{"compound": "BaCa₄Si₃", "space_group": "P4/mmm", "method": "PBE", "density [g/cm³]": 2.623, "mean distance to the nearest neighbour [Å]": 2.991, "lattice constant a [Å]": 5.018, "lattice constant c [Å]": 9.603, "mean distance from the Ca site to its 11 nearest neighbours [Å]": 3.450}
{"compound": "SrCaZrTiO₆", "space_group": "Pmm2", "method": "PBEsol", "density [g/cm³]": 4.607, "mean distance to the nearest neighbour [Å]": 2.032, "lattice constant a [Å]": 5.579, "lattice constant b [Å]": 5.590, "lattice constant c [Å]": 4.193, "mean distance from the Ca site to its 12 nearest neighbours [Å]": 2.841}